Simulation summary

Compound	Space group	Case	Method	Calculated band gap Eg [eV]
Zr2CoNiSi2	C2/m	+0.75% uniaxial strain along [100]	PBEsol	0.00